{"formula": "near-interface O vacancy in SiO2/Si(001)", "case": "5.9 Å into the amorphous SiO2 from interface 1, total charge 0, reaction: Si-Si + HCl → Si-Cl + H-Si", "xc": "HSE06 hybrid DFT", "remark": "one path at one site in one model; an end point may not be fully relaxed; may include a change elsewhere in the stack; not checked against measurements", "energy of the initial state with respect to the neutral site plus free HCl [eV]": 0.63, "TS energy referenced to the separated reactants, neutral site and gas-phase HCl [eV]": 2.67, "formation energy of the final state from the neutral site and gas-phase HCl [eV]": 1.10}